Computed values

Co3Pt4V2 in C2/m | r2SCAN | magnitude of the V spin magnetic moment with spin-orbit coupling: 0.84 μB | magnitude of the Co spin magnetic moment with spin-orbit coupling: 1.94 μB | magnitude of the Pt spin magnetic moment with spin-orbit coupling: 0.15 μB | net μ_spin (SOC): 4.23 μB per formula unit
PaRb2Te4U in P2/m | r2SCAN+rVV10 | magnitude of the Pa spin magnetic moment with spin-orbit coupling: 1.35 μB | magnitude of the U spin magnetic moment with spin-orbit coupling: 2.65 μB
CaP2Pd2Pu in P-3m1 | r2SCAN | magnitude of the Pu spin magnetic moment with spin-orbit coupling: 4.49 μB
AlPt6V in P4/mmm | r2SCAN | magnitude of the V spin magnetic moment with spin-orbit coupling: 1.38 μB
Cl4FPu in I4/m | r2SCAN+rVV10 | magnitude of the Pu spin magnetic moment with spin-orbit coupling: 2.86 μB
AmCs2F8 in I4/mmm | r2SCAN | magnitude of the Am spin magnetic moment with spin-orbit coupling: 2.98 μB | net μ_spin (SOC): 2.88 μB per formula unit
F6NaRuTl2 in Fm-3m | r2SCAN | magnitude of the Ru spin magnetic moment with spin-orbit coupling: 0.63 μB
AgCl6PuRb in P-31c | r2SCAN+rVV10 | magnitude of the Pu spin magnetic moment with spin-orbit coupling: 3.68 μB | net μ_spin (SOC): 3.84 μB per formula unit
BaF5W in C2/c | r2SCAN+U | magnitude of the W spin magnetic moment with spin-orbit coupling: 1.44 μB
Mn2Na2PaSe6 in C2/m | r2SCAN+rVV10 | magnitude of the Mn spin magnetic moment with spin-orbit coupling: 4.15 μB | magnitude of the Pa spin magnetic moment with spin-orbit coupling: 0.21 μB | net μ_spin (SOC): 8.99 μB per formula unit
Rb2LiUSe4 in P2/m | r2SCAN+rVV10 | magnitude of the U spin magnetic moment with spin-orbit coupling: 1.19 μB
PtRbTe3U in Cmcm | r2SCAN+rVV10 | magnitude of the U spin magnetic moment with spin-orbit coupling: 1.89 μB
CaEu2O6Re in P21/c | r2SCAN | magnitude of the Eu spin magnetic moment with spin-orbit coupling: 6.40 μB | magnitude of the Re spin magnetic moment with spin-orbit coupling: 0.82 μB | net μ_spin (SOC): 14.90 μB per formula unit
AgFe2Pt3 in P4/mmm | r2SCAN | magnitude of the Fe spin magnetic moment with spin-orbit coupling: 3.31 μB | net μ_spin (SOC): 7.37 μB per formula unit
Br6Na2NpTl in R3 | r2SCAN+rVV10 | magnitude of the Np spin magnetic moment with spin-orbit coupling: 3.63 μB | net μ_spin (SOC): 3.88 μB per formula unit
CeH2RuSn in P63/mmc | r2SCAN | magnitude of the Ce spin magnetic moment with spin-orbit coupling: 0.90 μB
Ti3MnPt12 in P4/mmm | r2SCAN | magnitude of the Mn spin magnetic moment with spin-orbit coupling: 4.22 μB
Fe9HfMg2 in R-3m | r2SCAN | magnitude of the Mg spin magnetic moment with spin-orbit coupling: 0.16 μB | magnitude of the Hf spin magnetic moment with spin-orbit coupling: 0.49 μB | net μ_spin (SOC): 21.47 μB per formula unit
Fr2I6Ta in I4/mmm | r2SCAN+rVV10 | magnitude of the Ta spin magnetic moment with spin-orbit coupling: 0.64 μB | net μ_spin (SOC): 0.96 μB per formula unit
Co5FeHf6 in Immm | r2SCAN | magnitude of the Hf spin magnetic moment with spin-orbit coupling: 0.22 μB | magnitude of the Fe spin magnetic moment with spin-orbit coupling: 1.33 μB | magnitude of the Co spin magnetic moment with spin-orbit coupling: 1.39 μB | net μ_spin (SOC): 5.01 μB per formula unit
K3NaNp2Te6 in C2/m | r2SCAN+rVV10 | magnitude of the Np spin magnetic moment with spin-orbit coupling: 3.10 μB
AlMnPt3 in C2/c | r2SCAN | magnitude of the Mn spin magnetic moment with spin-orbit coupling: 3.88 μB
Cl6CrTlY in C2 | r2SCAN+U+rVV10 | magnitude of the Cr spin magnetic moment with spin-orbit coupling: 3.46 μB | net μ_spin (SOC): 4.00 μB per formula unit
Fe4HfIr in F-43m | r2SCAN | magnitude of the Hf spin magnetic moment with spin-orbit coupling: 0.34 μB | magnitude of the Fe spin magnetic moment with spin-orbit coupling: 2.71 μB | magnitude of the Ir spin magnetic moment with spin-orbit coupling: 0.81 μB | net μ_spin (SOC): 10.68 μB per formula unit